Computed values

r²SCAN+rVV10 with HSE06 band edges predicts that I-42d CuGaS2(101) on F-43m GaAs(110) has a valence offset (film less substrate) of -0.562 eV and a conduction offset (film less substrate) of 0.316 eV.
r²SCAN+rVV10 with HSE06 band edges predicts that the Ni(111)/1L MoSSe (S side down) junction (remark: this method failed a lab check: a barrier's change between two contacts, against spectra) has an electron barrier of 0.685 eV and a hole barrier of 1.26 eV.
r²SCAN+rVV10 with HSE06 band edges predicts that F4̄3m TaRuSb(100)/Pm3̄m KMnF₃(100) has a valence offset (film less substrate) of 1.45 eV and a conduction offset (film less substrate) of -2.38 eV.
r²SCAN+rVV10 with HSE06 band edges gives an Im3̄m Ta(110)/P4/nmm BiOBr(001) Schottky contact (remark: this method failed a lab check: a barrier's change between two metals on one substrate) an electron barrier of -0.544 eV and a hole barrier of 3.34 eV.
r²SCAN+rVV10 predicts that I-42m Ag2ZnSnS4(001) on P-43m Cu3VSe4(100) has a shortest distance across of 2.30 Å.
r²SCAN+rVV10 gives P4/nmm NaMgAs(001) on a P6₃/mmc MoTe₂(0001) substrate a work of separation of 0.337 J/m², a shortest distance across of 3.28 Å and an interface dipole of -1.29 eV.
r²SCAN+rVV10 gives I4/mmm Ba₄As₂O(001) on an I4̄2d SiO₂(100) substrate, fit 2 a shortest distance across of 2.30 Å.
r²SCAN+rVV10 with HSE06 band edges gives Fm3̄m CaF₂(111)/P6₃mc CdBr₂(0001) [4H polytype], fit 2 a valence offset (film less substrate) of -1.43 eV and a conduction offset (film less substrate) of 4.18 eV.
r²SCAN+rVV10 predicts that C2/m TaAs₂(201̄) on a P4₂/mnm FeF₂(110) substrate (remark: this method failed a lab check: work of separation) has a work of separation of 1.09 J/m².
r²SCAN+rVV10 with HSE06 band edges predicts that the As(0001)/1L PbI₂ junction (remark: this method failed a lab check: a barrier's change between two contacts, against spectra) has a hole barrier of 2.40 eV.
r²SCAN+rVV10 gives Fm3̄m SrS(100) on a Cmce LaOS(201) substrate a work of separation of 0.685 J/m², a shortest distance across of 2.41 Å and an interface dipole of -0.352 eV.
r²SCAN+rVV10 with HSE06 band edges gives a Fm3̄m TiN(100)/F4̄3m ZnTe(100) Schottky contact (remark: this method failed a lab check: a barrier's change between two metals on one substrate) an electron barrier of 0.994 eV and a hole barrier of 1.04 eV.
r²SCAN+rVV10 with HSE06 band edges gives I4̄2d SiO₂(110)/Fm3̄m BaS(100) a valence offset (film less substrate) of -3.41 eV and a conduction offset (film less substrate) of 1.35 eV.
r²SCAN+rVV10 predicts that 1L-CdBr₂/1L-HfSSe has a binding energy of 11.2 meV/Å², a spacing of 3.50 Å and an interface dipole of -0.0700 eV.
r²SCAN+rVV10 with HSE06 band edges predicts that P3̄m1 CaMg₂N₂(101̄1)/R3̄c Al₂O₃(011̄2), fit 2 has a valence offset (film less substrate) of 2.82 eV and a conduction offset (film less substrate) of -2.07 eV.
HSE06 hybrid DFT gives anti-Ruddlesden–Popper Ca4As2O in I4/mmm a theoretical least direct gap of 2.20 eV and a theoretical band gap with spin-orbit coupling of 1.86 eV.